Calculated properties

Formula & Symmetry & Method & Formation energy [eV/atom] & experimental value \\
\hline
LiSbTe2 & Fd-3m & r2SCAN & -0.50 & - \\
G-lanthanum disilicate & - & r2SCAN & -3.48 & - \\
rhombohedral ZnBeSi$_2$O$_6$ & R-3, rhombohedral & r2SCAN+rVV10 & -2.71 & - \\
monoclinic RbPt$_2$B$_2$ & C2/m, monoclinic & PBEsol & -0.33 & - \\
tetragonal dicobalt boride & I4/mcm, tetragonal & r2SCAN & -0.18 & - \\
BaCu & P63/mmc & r2SCAN & -0.04 & - \\
monoclinic Cd$_3$UO$_6$ & P2$_1$/c, monoclinic & r2SCAN & -2.08 & - \\
hexagonal NaSnN & P6$_3$mc, hexagonal & r2SCAN & -0.17 & - \\
Na6LiP5O16 & Cc & r2SCAN+rVV10 & -2.42 & - \\
trigonal CsNaAc$_2$O$_4$ & P3m1, trigonal & PBEsol & -2.53 & - \\
trigonal PbInSnTe$_3$ & P3m1, trigonal & r2SCAN+rVV10 & -0.36 & - \\
orthorhombic ZrNb$_2$ON$_4$ & Cmcm, orthorhombic & r2SCAN & -1.66 & - \\
orthorhombic Al$_4$As$_2$O$_9$ & Pbam, orthorhombic & r2SCAN+rVV10 & -2.68 & - \\
α-HgI2 & P42/nmc & HSE06+D3 & -0.36 & formation enthalpy -105.4 kJ/mol (α (red, tetragonal), 298.15 K) \\
rhombohedral ZnAl & R-3m, rhombohedral & r2SCAN & 0.02 & - \\
rhombohedral RbRhSe$_2$ & R-3m, rhombohedral & r2SCAN+rVV10 & -0.85 & - \\
tetragonal BaHfN$_2$ & P4/nmm, tetragonal & r2SCAN+rVV10 & -1.64 & - \\
rhombohedral SrPbO$_2$ & R-3m, rhombohedral & r2SCAN & -2.01 & - \\
shandite-type Pd$_3$Tl$_2$S$_2$ & - & r2SCAN & -0.42 & - \\
hexagonal Hf$_6$FeIn$_2$ & P-62m, hexagonal & r2SCAN & -0.19 & - \\
hexagonal Sr$_2$CaCl$_6$ & P-62m, hexagonal & r2SCAN+rVV10 & -2.88 & - \\
Na2BiInS4 & P2/c & r2SCAN & -0.94 & - \\
monoclinic Sr$_5$Au$_4$ & P2$_1$/c, monoclinic & r2SCAN & -0.75 & - \\
hexagonal SrBi & P6$_3$/mmc, hexagonal & r2SCAN & -1.02 & - \\